At the r²SCAN+U level, Cr₂ZrSbO₈ in Cmmm, #65 shows a calculated energy gap of 0.00 eV.
According to hybrid DFT (HSE06), B₄O₅F₂ in C2/m, #12 has a calculated energy gap of 7.18 eV.
According to r²SCAN+rVV10, C₄H₁₆Cl₆N₂Ti in Pnnm, #58 has a calculated energy gap of 2.54 eV.
According to hybrid DFT (HSE06), Cu₂Ti₃P₆TeO₂₄ in R3, #146 has a calculated energy gap of 2.12 eV.